* C14H18Ag2Cl4N2 (space group C2/m), +3% (001) biaxial strain: r2SCAN+D3(BJ) (remark: doubtful) directionally averaged hole effective mass (harmonic mean) 3.369 m_0
* Br2FHPb2 (space group P-4m2): LDA directionally averaged hole effective mass (harmonic mean) 0.572 m_0